formula & system & functional & remark & TS bond distance of the cleaving N–N bond [Å] & ν‡ (magnitude of the imaginary frequency, fixed slab) [cm^-1] & Bader charge on the adsorbate in the transition state (net) [e] & zero-point energy contribution to the forward activation barrier [eV] \\
\hline
N2O* → NO* + N* on Mo(110) precovered with 8.9 Cl/nm² & 1.12 nm² cell & rev-vdW-DF2 & the layer rearranges into a higher form than its reference, and a lower one may exist & 1.85 & 245 & -1.38 & -0.05 \\